1. ordered In0.25Ga0.5Al0.25P (P3m1, trigonal), neutral P-on-Al antisite, 32-atom simulation cell, with respect to the elemental phases: OFR2 (remark: doubtful: it includes the strain energy of another functional's geometry) defect formation enthalpy ΔHf 2.92 eV
2. Ag4TeO5 (I4/m), (001) surface, 7.8 Å film: r2SCAN specific surface energy 0.71 J/m^2
3. Cu2HgGeSTe3 (010) (Cm, monoclinic), t_film = 4.2 Å: HSE06 (remark: doubtful: it includes the strain energy of another functional's geometry) specific surface energy 0.29 J/m^2
4. Ir3Si (I4/mcm, tetragonal), Li substituting for Si, 1 out of 8: r2SCAN substitution energy 2.06 eV
5. Sr2CaAu (110) (Pnma, orthorhombic), t_film = 9.4 Å: HSE06 vacuum work function 2.63 eV
6. PdNb2Se3S3 (Cm, monoclinic): PET-MAD-S 1.6 (machine-learned potential) (remark: doubtful: it includes the strain energy of another functional's geometry) mixing energy relative to PdNb2S6 and PdNb2Se6 in the C2/m structure -0.393 meV per atom
7. ZrCo3Si2 (P6/mmm, hexagonal), Ge substituting for Si, 1 out of 12: r2SCAN+SOC density of states N(E) averaged over approximately EF ± 0.4 eV 0.570 states/eV per atom
8. MgRh4NiIn2 (P4/mmm), neutral Ni-on-Mg antisite, 32-atom cell, from the pure elements: r2SCAN defect formation enthalpy ΔHf 1.66 eV
9. ordered Sr0.5Ca0.5Ge2O5 (P1, triclinic): r2SCAN (remark: doubtful) formation energy -2.30 eV/atom
10. Mo3Al8 (C2/m, monoclinic), Sn substituting for Al (site 2 of 4), 1 out of 24: HSE06 density of states N(E) averaged over approximately EF ± 0.4 eV 0.129 states/eV per atom
11. Cu2Al, slab cut parallel to the (001) plane, ~8 Å thick ({0001} of the parent hexagonal lattice): r2SCAN density of states N(E) averaged over approximately EF ± 0.2 eV 0.359 states/eV per atom
12. Pt2Si (P31m, trigonal), Re substituting for Pt (4-fold site), 1 out of 18: HSE06 substitution energy 2.34 eV
13. Ba3FeO4 (R-3c, rhombohedral), neutral Ar interstitial, 32-atom host supercell: PBEsol calculated largest energy gap near the Fermi level 0.520 eV, calculated energy separation between the highest filled and lowest empty states 0.520 eV
14. BaMnFeP2 (100) (I-4m2, tetragonal), t_film = 7.6 Å: PBEsol specific surface energy 1.49 J/m^2
15. La12Y3Sc (P4/mmm, tetragonal), neutral Y-on-La antisite (site 5 of 5), 32-atom simulation cell, with respect to the elemental phases: PBEsol defect formation enthalpy ΔHf 0.07 eV
16. Ca2MgS3 (P-3m1, trigonal), Zn substituting for Mg, 1 out of 4: HSE06 calculated largest energy gap near the Fermi level 3.571 eV, calculated energy separation between the highest filled and lowest empty states 3.571 eV
17. SnGe11 (P1), Al substituting for Ge (site 9 of 11), 1 in 33: r2SCAN cell parameter a 4.061 Å, cell parameter along the b axis 8.145 Å, lattice constant c 9.118 Å, average of the 4 shortest interatomic distances from the doping site 2.482 Å, atomic volume change ΔΩ/Ω0 0.124 %
18. Ag3BiSe4 (Pmn2_1, orthorhombic), neutral vacant Ag site (site 1 of 2), 32-atom host supercell: HSE12s (remark: doubtful: the cells may differ in a second way, such as a distortion that only some of them made, so their differences needn't come from the stated change) density of states N(E) averaged over approximately EF ± 0.4 eV 0.433 states/eV per atom
19. ordered InGa0.5Al0.5O3 (R-3, rhombohedral): MS0 electron effective mass 0.25 m_e
20. HoIn3 (111) (Pm-3m, cubic), t_film = 5.3 Å: PBEsol specific surface energy 0.80 J/m^2
21. Ti4Co7Ge6 (Im-3m, cubic), Mo substituting for Ti, 1 out of 8: PET-OMat-S (machine-learned potential) substitution energy 1.92 eV
22. VFe2Pd4Pt2 (C2/m, monoclinic): PBEsol (remark: doubtful) calculated band-gap energy 0.00 eV
23. Ba3CrO5 (I4/mcm, tetragonal): EV93 largest atomic spin magnetic moment 1.735 Bohr magnetons
24. CaY2Se4 (P2/m, monoclinic), Bi substituting for Se (4-fold site), 1 out of 16: r2SCAN net spin magnetization integrated over the cell 1 Bohr magnetons, largest atomic spin magnetic moment 0.417 Bohr magnetons